{"formula": "pristine Ru(0001)", "case": "reaction Ru(EtCp)2 → C14H17Ru* + H* (by C-H scission; Ru(EtCp)2 = bis(ethylcyclopentadienyl)ruthenium) at a full inhibitor layer of trimethylamine (bound by NMe3 → C3H8N* + ½ H2; 3.2 per nm²), less one molecule per cell,, 1.57 nm² cell, gas at 10 Pa", "xc": "transition-state theory on r2SCAN+rVV10", "remark": "not checked against measurements; assumes that the H is carried off; with estimated vibrations", "log10 of the net turnover frequency in s⁻¹ at 150 °C, neglecting competing reactions": 4.2, "log10 of the net turnover frequency in s⁻¹ at 250 °C, neglecting competing reactions": 4.1, "log10 of the net turnover frequency in s⁻¹ at 350 °C, neglecting competing reactions": 4.1}
{"formula": "reaction of the F⁻ anion with Al(OH)2(H2O)–NHAl(OH)2(H2O) (model compound for AlN) that cleaves the Al–N linkage in water", "case": "3 further explicit waters, etchant at 1 mol/L, a path on which the metal first binds the new group", "xc": "DLPNO-CCSD(T)/CBS//B3LYP-D4 plus ωB97M-V/SMD solvation", "remark": "this method missed its lab check; the metal has fewer neighbors than in many solids, so may react far more easily than its film; the metal may hold too few waters; ωB97M-V's barriers on metals are below measured ones; forms with a further bridge, which can be much lower, were left out", "effective activation Gibbs energy at 25 °C (maximum rise above the lowest preceding minimum, reactants included) [kJ/mol]": 55.0, "per-bond log10 TST rate (rate in s⁻¹) for 1 M etchant at T = 25 °C": 3.1}
{"formula": "product-side complex on the gas-phase ligand-exchange pathway from Zn(CH3)2 + AlH3 to ZnH(CH3) + AlH2(CH3)", "case": "singlet", "xc": "PW6B95-D3(BJ)//ωB97X-D3(BJ)", "remark": "not checked against measurements", "enthalpy relative to the separated reactants at 298 K [kJ/mol]": -117.9}
{"formula": "free-standing (111) slab of polar orthorhombic (Pca21) HfO2 with 5 cation layers", "case": "polar axis c, with 3 H2O taken up on each face and 1 × (H⁺ taken off on the positive face and H⁺ added on the negative face) per 45 Å² cell", "xc": "r2SCAN+rVV10", "remark": "not checked against measurements; sensitive to the arrangement of H", "difference in vacuum energy level, positively poled face minus negatively poled face [eV]": 0.96, "ionization potential change ΔI compared with the bare slab (bulk valence band top to vacuum level, both faces averaged) [eV]": -0.83}
{"formula": "CNH2(ads) → NH2(ads) + C(ads) on Si-terminated NbSi2(10-12)", "xc": "harmonic transition-state theory on rev-vdW-DF2", "remark": "this method missed its lab check on barriers", "log10(k_rev/s⁻¹) at 300 °C, per site at unit coverages": -2.9}
{"formula": "amorphous In-Ga-O with In:Ga = 1:1", "case": "O atom (neighbours In at 2.07 Å (which has 5 O), In at 2.07 Å (6 O), In at 2.08 Å (6 O)), defect-free, quenched sample 2", "xc": "r2SCAN ΔSCF", "remark": "not checked against measurements; a learned potential made the glass", "O 1s core-level shift (CLS) from the mean O binding energy in the pristine film [eV]": -0.52}
{"formula": "HfO2/Si(001) stack", "case": "O atom (bonded to 3 Hf at 2.08 to 2.13 Å; 6.5 Å into the amorphous HfO2 from the interface) in a stack", "xc": "HSE06 ΔSCF", "remark": "atoms' shifts narrowly missed their lab check; one small model of the interface", "ΔBE(O 1s) vs. the amorphous HfO2 interior mean [eV]": 0.11}
{"formula": "pristine β-Si3N4(0001)", "case": "band of the symmetric C-H stretch of CH3 bonded to N (3 modes per cell) at the reacting site after the step Hf(NEtMe)4 → Hf(NEtMe)3* + NEtMe*, 1.5 nm² cell", "xc": "rev-vdW-DF2", "remark": "the product may have lower forms", "mean bond length ⟨r⟩ of the stretching bonds [Å]": 1.107}
{"formula": "NiAl(110) slab, initially bare, with H surface coverage of 4.3 atoms per square nanometre", "case": "removal of one surface atom as Ni(g), 0.92 nm² cell", "xc": "RPBE//r2SCAN+rVV10", "remark": "not checked against measurements; an upper bound", "energy required for removal at the least strongly held site found, any ligands being taken from the surface [eV]": 5.09}
{"formula": "c-Si", "case": "complex of a H interstitial and substitutional Pt, charge 0, spin 1/2, about Cs symmetry, nucleus: Si with 4 Si at 2.35 to 2.36 Å, 5.94 Å from the atom with the most spin, mean of 2 alike", "xc": "PBEsol on HSE06 geometries", "net spin within the atom's Voronoi cell [electrons]": 0.032}
{"formula": "Mo", "sg": "Im-3m", "case": "Ta solute substituting for Mo at the screw dislocation with Burgers vector 1/2⟨111⟩, Burgers vector 1/2⟨111⟩, line along ⟨111⟩, one defect per 8.1 Å of line", "xc": "RPBE on PBEsol geometries", "remark": "the same calculation in r2SCAN missed its lab check in other metals; only the best place tried, as it's hardly bound or is repelled", "Eb to the dislocation, positive if attractive [eV]": 0.01}
{"formula": "tetragonal (P42/nmc) Hf0.5Zr0.5O2 co-doped with 6.25 at.% Al and 6.25 at.% Ta (cation basis)", "case": "stress-free, one quasi-random Hf14Zr14Al2Ta2O64 cell", "xc": "r2SCAN", "remark": "not checked against measurements; the tetragonal cell is distorted, and is tetragonal only on average", "average high-frequency dielectric constant ε∞": 4.75}
{"formula": "otherwise adsorbate-free InP(110) surface", "case": "reaction CH3* → CH3(g) (desorption of a radical) at a surface In atom, a neighbouring P bears nothing, 1.47 nm² cell", "xc": "r2SCAN+rVV10", "remark": "not checked against measurements", "desorption energy, ΔE_des [eV]": 1.00}
{"formula": "substitutional Cu atom in the top layer of Ir(100)", "xc": "rev-vdW-DF2", "remark": "the real surface reconstructs, unlike this one", "vertical position of Cu above the clean surface's outermost atoms [Å]": 0.06, "Cu offset from the lattice site [Å]": 0.06, "Cu–Ir nearest-neighbour distance [Å]": 2.68, "atoms-in-molecules (AIM) charge of copper [e]": 0.25, "maximal displacement magnitude among host atoms [Å]": 0.03}
{"formula": "H3PO4-assisted hydrolysis of the Si–N bond in the silicon nitride cluster model Si(NHSiH3)(NH2)2-NHSiH3 in aqueous solution", "case": "3 further explicit waters, etchant at 1 mol/L, associative path", "xc": "r2SCAN-D4/SMD//B3LYP-D4", "remark": "this method missed its lab check; in ωB97M-V/SMD it lies below a neighboring minimum, so is no barrier from that side", "free energy of the third transition state (2 hydrogen transfers) relative to the isolated reactants at 25 °C [kJ/mol]": -11.6, "TS4 Gibbs energy ΔG referenced to the separate reactants at 25 °C (transfer of hydrogen) [kJ/mol]": -39.4, "Gibbs energy change from the isolated reactants to the fifth transition state (H transfer) at 25 °C [kJ/mol]": -32.4}
{"formula": "one Cu atom on free-standing pristine monolayer 1H-MoTe2", "case": "where it lands, in a periodic sheet of 63 atoms", "xc": "HSE06+rVV10 on r2SCAN+rVV10 geometries", "HOMO level, with the atom-side vacuum level as zero [eV]": -4.31, "E_LUMO − E_vac (atom side) [eV]": -3.68}
{"formula": "initially clean Rh(111) after adsorption of 5.4 H atoms per nm²", "case": "reaction H(g) → H(surface), 0.75 nm² cell", "xc": "rev-vdW-DF2//r2SCAN+rVV10", "remark": "r2SCAN+rVV10 missed its lab check; its electronic state is in doubt; r2SCAN+rVV10's magnetism here may be an artefact", "mean energy of reaction for building up this coverage from zero [eV]": -2.95}
{"formula": "C2H2 adsorbed on bare TiN(100)", "case": "coverage 0.86 per nm², intact", "xc": "rev-vdW-DF2", "shortest bond length between an C atom of the adsorbate and an Ti atom of the surface [Å]": 2.17}
{"formula": "gas-phase dissociative ionization e⁻ + cyclohexanone → C6H9O⁺ (SMILES O=C1[CH]CCCC1) (rearranged) + H + 2 e⁻", "xc": "CCSD(T)//ωB97X-D3(BJ)", "thermochemical threshold Eth(0 K) [eV]": 11.42}
{"formula": "gas-phase reaction TiCp2Cl2 + H2 → TiCpHCl2 + CpH", "xc": "transition-state theory on PBE0-D3(BJ)", "remark": "not checked against measurements", "base-10 logarithm of the per-molecule reaction rate in s⁻¹ at 200 °C and p(co-reactant) = 100 Pa": -14.2, "base-10 logarithm of the per-molecule reaction rate in s⁻¹ at 300 °C and p(co-reactant) = 100 Pa": -11.0, "base-10 logarithm of the per-molecule reaction rate in s⁻¹ at 400 °C and p(co-reactant) = 100 Pa": -8.7}
{"formula": "gaseous Co(CO)2(NO)", "case": "name: dicarbonyl(nitrosyl)cobalt", "xc": "B2GP-PLYP-D3(BJ)//ωB97X-D3(BJ)", "remark": "not a one-electron transition, so may not be a spectrum's first strong band", "ionization energy without geometry relaxation [eV]": 7.68}
{"formula": "B3 AlP", "case": "Ru interstitial", "xc": "HSE06", "remark": "a lower state may be missing; less sure for a partly filled d or f shell; this method missed its lab check", "(+/2+) thermodynamic transition level above the valence band edge [eV]": 0.80, "(+/2+) thermodynamic transition level below the conduction band edge [eV]": 1.48, "(0/+) thermodynamic transition level above the valence band edge [eV]": 1.40, "(0/+) thermodynamic transition level below the conduction band edge [eV]": 0.88}
{"formula": "gaseous Ni(OH)(Me-amd)", "case": "name: (N,N'-dimethylacetamidinato)(hydroxo)nickel", "xc": "r2SCAN-D4//ωB97X-D3(BJ)", "remark": "not checked against measurements; the double hybrid and the other functionals disagree", "vertical first electron affinity [eV]": 0.51, "adiabatic electron affinity (EA_a) [eV]": 0.78, "E(neutral) − E(anion) at the anion's equilibrium geometry [eV]": 1.17}
{"formula": "ferroelectric LiNbO3", "sg": "R3c", "case": "Ni dopant on a Li site", "xc": "r2SCAN", "unpaired-spin count for q = +3": 0.0, "unpaired-spin count for q = +1": 2, "unpaired-spin count for q = -1": 0.0, "μ_Ni in the PAW sphere at defect charge state q = +1 [μB]": 1.63}